Simulation summary

DFT-HSE06 run on Pt₂Ge₂TeSe (No. 4), 4:4 superlattice finished: mean separation ⟨d⟩ between tellurium and its 4 closest neighbors = 2.635 Å, mean separation ⟨d⟩ between selenium and its 4 closest neighbors = 2.568 Å